When Zn on C's site in C (space group Fd-3m) (charge 0, spin 1, about C2v symmetry, nucleus: C with 4 C at 1.53 to 1.55 Å, 2.34 Å from the atom with the most spin, mean of 6 alike) is calculated with HSE06, the isotropic ¹³C hyperfine coupling a is 13.5 MHz, the axial ¹³C hyperfine coupling b (A∥ = a + 2b) is 2.66 MHz, the net spin on the atom (in its Voronoi cell) is 0.038 electrons, the net s spin on the atom (in its PAW sphere) is 0.004 electrons and the net p spin on the atom (in its PAW sphere) is 0.026 electrons. When a magnesium–scandium defect pair (Mg_{Si}–Sc_{Si}) in 4H-SiC (4H polytype, charge +1, spin 2, on the hexagonal site of Si and the quasi-cubic site of Si, about Cs symmetry, nucleus: C with 3 Si at 1.85 to 1.86 Å and 1 Mg at 2.15 Å, 6.63 Å from the atom with the most spin) is calculated with HSE06 (remark: the ground state is unsure), the isotropic ¹³C hyperfine coupling a is 10.9 MHz, the axial ¹³C hyperfine coupling b (A∥ = a + 2b) is 9.75 MHz, the net spin on the atom (in its Voronoi cell) is 0.427 electrons, the net s spin on the atom (in its PAW sphere) is 0.014 electrons and the net p spin on the atom (in its PAW sphere) is 0.233 electrons.